(000-1) face of 4H-SiC with one H on each top C atom, after adsorbing 1.0 O atoms per nm², reaction H2O(g) → O(surface) + H2(g), 0.98 nm² cell by RPBE//r2SCAN+rVV10 (remark: r2SCAN+rVV10 missed its lab check on metals; a rebuilt layer, which a real surface needn't reach; on the hexagonally stacked one of this polytype's two terraces) -> mean differential reaction energy over the range from zero to this coverage 0.82 eV
Ge(100) slab with I surface coverage of 3.1 atoms per square nanometre, built from the bare p(2×2) surface with buckled dimers, reaction 1/2 I2(g) → I(surface), 1.28 nm² cell by RPBE//r2SCAN+rVV10 (remark: r2SCAN+rVV10 missed its lab check on metals) -> mean differential reaction energy over the range from zero to this coverage -1.16 eV, ΔE_r averaged over the coverage interval starting at 1.6 nm⁻² and ending at this coverage -1.13 eV